Simulation summary

NaBiHf2O6 (space group Imm2, no. 44), +2% uniaxial strain along [001] by HISS+SOC -> theoretical minimum direct energy gap 4.893 eV, E(ε) − E(0) 2.722 meV per atom, tension-positive uniaxial stress 3.382 GPa
ZrSnO4 (space group Cmmm) by DD-RSH-CAM -> theoretical minimum direct energy gap 5.258 eV
rock-salt baria (space group Fm-3m, no. 225) by AK13 -> theoretical minimum direct energy gap 3.508 eV [lab value: smallest direct gap = 3.98 eV (NaCl type, single crystal, 2 K, direct gap at X point)]
Ga3AlSb4 (space group Amm2), -1.2% uniaxial strain along [001] by DFT (LDA) (remark: doubtful: the gap is so narrow that the bands may be crossed or inverted) -> theoretical minimum direct energy gap 0.040 eV
Ca4TeSF4 (space group C2/m, no. 12), on the lattice of Ca4SeSF4 by hybrid DFT (HSE06) -> theoretical minimum direct energy gap 3.213 eV
GeSi2 (space group I-4m2, no. 119), -3% biaxial strain in the (001) plane by SCAN -> theoretical minimum direct energy gap 0.947 eV
double perovskite Cs2NaInF6 by hybrid DFT (HSE06) -> theoretical minimum direct energy gap 7.784 eV
SrGaBS4 (space group P4/nbm) by hybrid DFT (HSE06) -> theoretical minimum direct energy gap 3.659 eV, Hill-averaged shear modulus G_H 21.78 GPa, E_VRH 55.26 GPa, elastic stiffness coefficient c11 59.06 GPa, elastic stiffness coefficient c12 24.59 GPa, elastic stiffness coefficient c13 18.38 GPa